manganese iron oxide (MnFe₃O₅) (space group Cmcm, No. 63) | r²SCAN+U | rms displacement of O along the a axis at 298 K 0.076 Å | rms vibrational amplitude of O in the b direction at 298 K 0.076 Å | root-mean-square displacement of oxygen along the c axis at 298 K 0.077 Å
black dioptase (CuSiO3) (space group R-3) | DFT-r2SCAN | shortest Si–O bond length 1.62 Å | shortest Cu–O bond length 1.91 Å
monoclinic copper germanium sulfide, holes | r²SCAN+SOC (remark: The undoped crystal's own electrons and holes change the coefficient by 10 μV/K or more up to 10¹⁹ per cm³ at 600 K and up to 10¹⁹ at 900 K, and the second set's often at heavier doping and lower temperature too. Those values, of which some even have their sign reversed, hang on the gap, and on giving electrons and holes the same relaxation time. r2SCAN usually makes a gap too narrow. HSE06 gives these bands a gap of 1.20 eV) | highest power factor normalised by the relaxation time at 300 K 16 ×10¹⁰ W/(m K² s) | highest power factor normalised by the relaxation time at 600 K 41 ×10¹⁰ W/(m K² s) | highest power factor normalised by the relaxation time at 900 K 60 ×10¹⁰ W/(m K² s)
samarium ditelluride (SmTe₂) (space group P4/nmm, No. 129), holes | r²SCAN+SOC (remark: The undoped crystal's own electrons and holes change the coefficient by 10 μV/K or more up to 10²⁰ per cm³ at 300 K, up to 10²¹ at 600 K and up to 10²¹ at 900 K, and the second set's often at heavier doping and lower temperature too. Those values hang on the overlap, and on giving electrons and holes the same relaxation time. r2SCAN can close a real gap) | highest power factor normalised by the relaxation time at 300 K 0.095 ×10¹⁰ W/(m K² s) | highest power factor normalised by the relaxation time at 600 K 0.15 ×10¹⁰ W/(m K² s) | highest power factor normalised by the relaxation time at 900 K 0.15 ×10¹⁰ W/(m K² s)